Simulation summary

* LuBiO3 in R3c: PBEsol VRH shear modulus G 33.39 GPa, E_Hill 89.49 GPa, C11 166.8 GPa, C12 104.0 GPa, C13 55.45 GPa, C33 114.1 GPa
* hexagonal YScCS in P6₃mc: HSE06 calculated Eg (direct) 1.187 eV
* orthorhombic HfZr₅GaSb₂ in Amm2, -3% biaxial (001) strain at constant perpendicular cell length: r²SCAN electronic DOS in a window of about ±0.2 eV centered on the Fermi energy 0.306 states/eV per atom, strain energy 35.84 meV atom⁻¹, avg. in-plane stress (+ = tension) -9.394 GPa
* cubic SrCu₃Ge₄O₁₂ in Im3̄: PBEsol elastic Debye temperature θD 676.2 K